## Sr2HfTaO6 in P21/c
r2SCAN meta-GGA results
shear modulus: 78 GPa
modulus of elasticity: 204 GPa

## LaTiClF6 in P63/mmc, hexagonal
r2SCAN meta-GGA results
shear modulus: 26 GPa
modulus of elasticity: 71 GPa